CuCo2(AsO4)2 (P-1) was studied in r²SCAN+U shifted to the HSE06 gap, where its zero-frequency electronic refractive index equals 1.86, its ε∞ equals 3.44, its refractive index at 589 nm equals 1.90, its Δn (long-wavelength limit) equals 0.129, its birefringence Δn at 589 nm equals 0.156 and its V-number equals 27.
Within DFT (r2SCAN), RhSi2O(PO4)3 (P321, trigonal) is found to have a me* along c of 14 m0.